We ran GGA-PBEsol on Al3P2As [P3m1, trigonal] and found that its transverse sound velocity vt of the polycrystalline aggregate is 3.920 km s⁻¹ and its elastic-constant Debye temperature TD is 469.1 K.
We ran r2SCAN meta-GGA on RbBe2F5 [C2] (+1.5% shear strain between [010] and [100]) and found that its static dielectric constant κ is 5.
We ran PET-MAD-S 1.6 (machine-learned potential) on Ti5WC3N3 [P4mm, tetragonal] (remark: without LO-TO splitting) and found that its ω_max(Γ) is 626 cm^-1.
We ran DFT-LDA on ordered Ba0.5Ca0.5ZnGe [Imm2, orthorhombic] and found that its atomic volume is 23 A^3/atom.
When La2Ni3PdAs4 [C222] is calculated with MS-PBEl (remark: doubtful: it includes the strain energy of another functional's geometry), the ΔH_mix relative to LaNi2As2 (I4/mmm) and LaPd2As2 (I4/mmm) is 14.68 meV per atom.
When NiPtCoMn [Pmmm, orthorhombic] (ε_biax = +1.5% in the (001) plane, all other strains zero) is calculated with MACE-MPA-0 (machine-learned potential), the strain energy is 7.219 meV per atom and the mean in-plane stress σ∥ (positive = tensile) is 5.780 GPa.
We ran HSEsol on Y2Sc3N5 [Immm, orthorhombic] and found that its calculated minimum vertical band gap is 1.413 eV.
When Ag2PdY3 [P4/mmm, tetragonal] (0.5 GPa) is calculated with HSE06 hybrid DFT, the atomic volume is 23 A^3/atom.
When InKRb2Br4 [P2/m, monoclinic] is calculated with WC, the atomic volume is 38 A^3/atom.
We ran HSE06 hybrid DFT on GaB2As3 [P3m1, trigonal] (remark: doubtful: it includes the strain energy of another functional's geometry) and found that its formation enthalpy is 0.0 eV per atom.
We ran HSEsol+SOC on PtV3Hf2 [R-3m, rhombohedral] (under uniaxial strain of +1.5% in the [0001] direction) and found that its mean density of states in a window of roughly ±0.2 eV centred on EF is 0.561 states/eV per atom, its strain energy is 2.733 meV per atom and its uniaxial stress (+ tensile, − compressive) is 3.884 GPa.
We ran GGA-PBEsol on MgLaPd2Ge [I-4m2] and found that its bulk modulus K is 97 GPa.
We ran r2SCAN meta-GGA on Mn6InGaC2 [Fm-3m] (-1% uniaxial strain along [001]) and found that its magnetic moment per atom is 2.0 μB per atom.
We ran HSE06 hybrid DFT on WPtCaO6 [P312, trigonal] (fixed SrPtWO6 cell) and found that its calculated minimum vertical band gap is 3.576 eV.
We ran GAM on Hf3ZrO8 [C2/m] and found that its atomic volume is 13 A^3/atom.
When Zn2Pb3SeSTe3 [Cm, monoclinic] is calculated with rev-vdW-DF2, the electron band mass is 0.22 m0.